Ni$_{21}$Pb$_{2}$C$_{6}$ (Fm$\bar{3}$m) was studied in DFT (PBE), where its cell length a equals 10.55 Å.